Computed values

compound, space group, method, remark, net magnetization [Bohr magnetons per atom], measured
PtMgLiP, "F-43m, no. 216", r²SCAN, -, 0.0, -
KY2FeS5, P3m1, r²SCAN, -, 0.0, -
TaSrF7, "R3m, no. 160", PBE0, -, 0.0, -
VTi2NaO6, "Cmcm, no. 63", r²SCAN+rVV10, -, 0.0, -
H3PO2Cl, "P1, no. 1", r²SCAN+D4, -, 0.0, -
TiMoTe4, Pmma, r²SCAN+rVV10, -, 0.0, -
IrVB, "Pnma, no. 62", r²SCAN, -, 0.0, -
CuSbF6, "R-3, no. 148", r²SCAN, -, 0.0, -
TiAu2Cd, Fm-3m, r²SCAN, -, 0.0, -
ThRuAl2, Cmcm, r²SCAN, -, 0.0, -
AlRbC4, "P6222, no. 180", r²SCAN, -, 0.0, -
MnSr4O6, "I4/mmm, no. 139", r²SCAN, -, 0.0, -
RbBiTe2, R-3m, r²SCAN, -, 0.0, -
Li2SiF6, "P42/mnm, no. 136", PBE, -, 0.0, -
BeGeN2, "P-4m2, no. 115", HSE06, -, 0.0, -
Na3LuBr6, P21/c, PBE, -, 0.0, -
Ni3ScCaSi4, "Amm2, no. 38", r²SCAN, -, 0.0, -
Ca4Mn2RuO9, P1, r²SCAN+U, -, 0.0, -
Fe3Na5O8, "C2/m, no. 12", r²SCAN, -, 0.0, -
Sr3Ge2O7, I4/mmm, PBE, -, 0.0, -
BiTl2Li4Sb, "P4/mmm, no. 123", PBE, -, 0.0, -
FeNa3O2, "P42/mnm, no. 136", r²SCAN, -, 0.0, -
Ba3IrN3, P63/m, PBE, -, 0.0, -
HgAu2Cs2, "Ibam, no. 72", PBE, -, 0.0, -
RbNbF6, P42/mcm, r²SCAN, -, 0.0, -
LiTmTe2O6, "R3, no. 146", r²SCAN+rVV10, 4f moments left out, 0.0, -
UB, "R-3m, no. 166", r²SCAN, -, 0.0, -
Ca2BaF6, "Immm, no. 71", HSE06, -, 0.0, -
NiCoZr4, "I422, no. 97", r²SCAN, -, 0.0, -
Na2BrCl, "R-3m, no. 166", PBE, -, 0.0, -
Co20Ti3B6, "Fm-3m, no. 225", r²SCAN, -, 0.8, "Co20Ti3B6 (phase not stated): saturation moment per atom = 0.469 μB (4.2 K, at 1.8 T)"
SiHTe, "R-3, no. 148", r²SCAN, -, 0.0, -